Crystal & System & Method & Remark & Result \\
\hline
β-Si3N4(0001) with 6.0 NH2 and 6.0 NH per nm² & band of the N-H stretch of weakly hydrogen-bonded NH bonded to Hf and Si (one mode per cell) at the reacting site after the step N-H* + Hf(NMe2)4 → N-Hf(NMe2)3* + HNMe2, 1.5 nm² cell & r2SCAN+rVV10 & the product may have lower forms & d_avg of the bonds involved in the stretching mode 1.013 Å; bond-parallel Cartesian force constant k∥ between the two bonded atoms 41.3 eV/Å²; hydrogen-to-nitrogen distance in the hydrogen bond 2.41 Å \\
amorphous SiO2 with 4.1 OH/nm² & band of the O-H stretch of hydrogen-bonded OH bonded to Si (the higher in wavenumber of 2 such; one mode per cell) at the reacting site before the step O-H* + O-SiH3* → (O)2SiH2* + H2 (earlier: SiH3(NiPr2) binds at O-H and loses NiPr2 as HNiPr2), 1.5 nm² cell & r2SCAN+rVV10 & one small patch, and a learned potential made the glass & d_avg of the bonds involved in the stretching mode 0.968 Å; bond-parallel Cartesian force constant k∥ between the two bonded atoms 46.3 eV/Å²; hydrogen-to-oxygen distance in the hydrogen bond 2.00 Å \\
clean Si(111)-2×2 with adatoms & band of the antisymmetric B-H stretch of BH2 bonded to Si (one mode per cell) at the reacting site after the step BH3(g) → BH2* + H* (at an adatom and the nearest rest atom (bare Si and bare Si)), 1.5 nm² cell & rev-vdW-DF2 & the product may have lower forms & d_avg of the bonds involved in the stretching mode 1.202 Å \\
clean α-Al2O3(0001) surface & band of the antisymmetric C-H stretch of CH3 bonded to N (one mode per cell) at the reacting site after the step SiMe3(NMe2) → SiMe3* + NMe2*, 1.4 nm² cell & DFT (PBEsol) & the product may have lower forms & d_avg of the bonds involved in the stretching mode 1.105 Å \\